K5PdO2I (P4/mmm), neutral O vacancy, 36-atom cell, from the pure elements by DFT-PBEsol -> formation energy E_f 4.13 eV
HgZn2Se3(010) surface (Cc), 12.3 Å thick by DFT-PBEsol -> surface energy σ 0.30 J/m2